HLE17 run on BaCuZn2 (R3m, No. 160), (11-20)-oriented surface, 8.6 Å thick film finished: N(E) within ~0.2 eV of EF = 0.690 states/eV per atom